Computed values

[r2SCAN+rVV10] CsOsCl6 (R-3m, rhombohedral): m*_DOS (electrons) = 25 m_e, CB effective density of states at room temperature = 3.1e+21 cm⁻³, energy separation to the next conduction band of the same spin = 0.02 eV, mh* = 9.4 m_e, mdh* = 16 m_e, valence-band effective DOS at room temperature = 1.7e+21 cm⁻³